Simulation summary

bare Cu(100), ordered monolayer of the phosphonic acid C10H6F17O3P (R-PO(OH)2 → RPO3* + H2, R = 1H,1H,2H,2H-perfluorodecyl), 2.63 molecules per nm², 1 per cell by optB88-vdW on rev-vdW-DF2 geometries (remark: not checked against measurements; noisy by about 0.05 eV) => WF of the uncoated surface 4.83 eV
Mo(110) (clean surface), ordered monolayer of the carboxylic acid C19H38O2 (R-COOH → RCOO* + ½ H2, R = octadecyl), 4.77 molecules per square nanometre, with 1 in the computational cell by optB88-vdW on rev-vdW-DF2 geometries (remark: not checked against measurements; noisy by about 0.05 eV) => WF of the uncoated surface 4.85 eV
W(110) (clean surface), ordered monolayer of the carboxylic acid C13H10O2 (R-COOH → RCOO* + ½ H2, R = biphenyl-4-yl), 3.54 molecules per square nanometre, with 1 in the computational cell by BEEF-vdW on rev-vdW-DF2 geometries (remark: not checked against measurements) => WF of the uncoated surface 5.05 eV
Ag(111) (clean surface), ordered monolayer of the thiol C8H18S (R-SH → RS* + ½ H2, R = octyl), 3.97 molecules per square nanometre, with 2 in the computational cell by BEEF-vdW on rev-vdW-DF2 geometries (remark: not checked against measurements) => WF of the uncoated surface 4.67 eV
Co(0001) (clean surface), ordered monolayer of the phosphonic acid C6H7O3P (R-PO(OH)2 → RPO3* + H2, R = phenyl), 4.76 molecules per square nanometre, with 2 in the computational cell by optB88-vdW on rev-vdW-DF2 geometries (remark: not checked against measurements; noisy by about 0.05 eV) => WF of the uncoated surface 5.23 eV